{"compound": "Si(100)-(2×1), with one H on each dimer atom", "system": "etch step (*Si)2SiBr2 + Br2(g) → (*Si)SiBr3 + *SiBr (Br2 breaking the Si-Si back bond; once the site has reacted with 1 HBr), 1.18 nm² cell", "method": "r2SCAN+rVV10", "length of the new Si-Br bond in the product (shorter of two) [Å]": 2.27, "length of the new Si-Br bond in the product (longer of two) [Å]": 2.31}